Computed values

ωB97X-D3(BJ) predicts that gaseous SnMe3Br⁺ (doublet, cation of: bromotrimethyltin) has a highest spin population of a single coordinated methyl group from Hirshfeld analysis of 0.70 and a Hirshfeld spin population on the Br atom of 0.07.